DFT results

Calculations on gaseous IO2 (name: iodine dioxide) with r2SCAN-D4//ωB97X-D3(BJ) (remark: not checked against measurements) yield a vertical IP of 9.95 eV, an adiabatic ionization energy of 9.94 eV, a vertical first electron affinity of 2.05 eV, an adiabatic electron affinity of 2.31 eV and an anion vertical detachment energy of 2.29 eV.
Calculations on a substitutional Ge impurity at the Si site (Ge_Si) in quartz (silica) [P3221] (charge -1, spin 1/2, about C1 symmetry, nucleus: O with 1 Si at 1.59 Å and 1 Ge at 1.88 Å, 1.88 Å from the atom with the most spin, mean of 2 alike) with HSE06 (remark: a lower, rearranged state exists) yield an isotropic hyperfine parameter a for ¹⁷O of -136 MHz, a ¹⁷O dipolar hyperfine coupling T (A∥ = a_iso + 2T) of -31.5 MHz, a net unpaired spin inside the atomic Voronoi polyhedron of 0.192 electrons, an atomic s spin population ρs (PAW sphere) of 0.016 electrons and a p contribution to the site's PAW-sphere spin magnetisation of 0.151 electrons.
Calculations on the reaction [C4H9S]* + MoCl5 → Cl* + [C4H9S]MoCl4 at a full inhibitor layer of butanethiol (bound by BuSH + OH* → C4H9S* + H2O; 5.6 per nm²), less one molecule per cell, on Cu2O(100) with 5.6 bridging OH per 100 Å² (model for the native oxide on copper) (simulation cell cross-section 1.43 nm²) with optB88-vdW//r2SCAN+rVV10 (remark: not checked against measurements) yield a reaction energy from the separated reactants to the separated products of 0.23 eV.
With r2SCAN, we obtain for ZB ZnO containing 8.33% beryllium (cation basis) (stress-free, Zn44Be4O48 SQS supercell, one configuration) (remark: not checked against measurements) a unit-cell edge length a of 4.486 angstrom.
Calculations on a Ga dangling bond (backed by two As and one O) with added Cl near the interface of Al2O3 on cation-terminated In0.5Ga0.5As(001) (0.4 Å into the In0.5Ga0.5As from interface 1, the upper cation-terminated (001) face of In0.5Ga0.5As against Al2O3) with HISS (remark: one site in one model; the site was built around H, so may be tight; a lower structure may be missing; not checked against measurements) yield a binding energy Eb referenced to an isolated Cl atom, positive for a bound state, with the defect charge unchanged at 0 of 3.99 eV, an Eb vs. free Cl atom (EF = EV of In0.5Ga0.5As, positive when bound) of 2.98 eV, a Cl binding energy Eb (free-atom reference, positive if bound, EF at In0.5Ga0.5As midgap) of 3.40 eV and a Cl removal energy referenced to the free atom at EF = Ev + Eg of In0.5Ga0.5As (positive if bound) of 3.82 eV.
Calculations on a 5-layer stack of WSe2 in AbA BcB CbC AcA CbC stacking (bottom-up stacking notation, uppercase anions) with optB86b-vdW (remark: not checked against measurements) yield a lattice parameter fixed to that of the isolated monolayer of 3.297 angstrom, an interlayer binding energy per unit area per interface of 24.98 meV/Å^2, a potential step ΔV (upper minus lower vacuum) of -50.7 mV and an OOP 2D polarization (positive when pointing up) of -0.449 pC/m.
Calculations on N-vacancy-assisted migration of N-site As in cubic zirconium nitride (path: the lowest for long-range travel) with RPBE (remark: not checked against measurements) yield a diffusion energy barrier of 3.40 eV.
Calculations on a free-standing (110) film of 10 cation layers cut from zinc blende (F-43m) AlN (indexed with a = 4.4 Å, b = 4.4 Å, c = 4.4 Å, (2×2) slab, each surface with 3 adsorbed H2O per 54 Å²) with r2SCAN+rVV10 (remark: not checked against measurements) yield a mean cation–NH bond distance for 2-fold coordinated NH at the surface of 1.85 angstrom, an average q_Bader of surface NH bound to 2 cations of -1.54 e, a mean cation–NH bond distance for 3-fold coordinated NH at the surface of 1.99 angstrom, an average q_Bader of surface NH bound to 3 cations of -1.61 e, a mean cation–NH2 bond distance for 1-fold coordinated NH2 at the surface of 1.80 angstrom and an average q_Bader of surface NH2 bound to 1 cation of -0.79 e.
Calculations on a P–O defect pair (P_Si–O_i) in β-silicon nitride (ground-state configuration in each charge state) with HSE06 (remark: not checked against measurements) yield a minimum eigenvalue of the elastic dipole tensor P(q = -1), electron chemical potential at the VBM (positive for a defect that expands the host) of -5.7 eV, an elastic dipole tensor, middle principal component, q = -1, EF at VBM, positive if the defect expands the lattice of 5.8 eV and a largest principal value of the elastic dipole tensor in charge state -1 with the Fermi level at the VBM (positive for lattice expansion) of 9.0 eV.
Calculations on NH3 adsorbed on bare C54-TiSi2(001) (coverage 0.64 per nm², intact) with RPA@PBEsol//r2SCAN+rVV10 (remark: not checked against measurements; the thin slab distorts; the surface is metastable, as it has a lower form) yield an adsorbate binding energy Eb (more negative = stronger binding) of -1.19 eV.
With PBEsol, we obtain for strontium-substituted ZrO2 in the ferroelectric o-phase (Pca21) with a cation doping level of 6.25%, a compensating vacancy concentration of 3.12% of O sites and sequential dopant filling of adjacent (001) cation layers (Pbcm-mediated uniform switching, O displaced through the metal planes, Zr30Sr2O62 supercell, no external stress) (remark: not checked against measurements) a barrier height for polarization switching of 132.2 meV per formula unit, an energy difference between the reversed and initial states at fixed dopant positions of -0.1 meV per formula unit and a switched charge density along c divided by two (Ps) of 60.6 μC cm⁻².
With r2SCAN, we obtain for slip by 1/2[110] on (001) in InSb [F-43m] (between atomic planes 1.64 Å apart) (remark: not checked against measurements) an unstable stacking fault energy γ_usf with relaxation only normal to the slip plane of 1240 mJ/m², a position of the unstable stacking fault as a fraction of the slip vector (normal relaxation only) of 0.5 and a τ_max (relaxed only along the normal) of 9.73 GPa.